Computed values

Task: estimate the RPBE//r2SCAN+rVV10 result for the etch step (*O)SiF3 + HF(g) + HF(g) → *OH + HF(g) + SiF4(g) (HF breaking the last Si-O back bond, with a second HF as the proton's relay; once the site has reacted with 2 HF) on amorphous SiO$_{2}$ with 1.4 × 10¹⁴ free OH groups/cm² (initial d(Si-F) = 1.56, 1.57, 1.58 Å and d(Si-O) = 1.59 Å at the reacting Si, 1.59 Å bond broken, cell area 1.45 nm²) (remark: r2SCAN+rVV10 missed its lab check on barriers; a lower path may exist; one patch of a glass that a learned potential made; one site of one small amorphous model; the barrier may be largely the molecule's release from another site; the surface is metastable, as it has a lower form).
Answer: forward barrier from the adsorbed state 1.37 eV, transition-state energy relative to the separated reactants 0.89 eV and transition-state energy relative to the adsorbed products 1.29 eV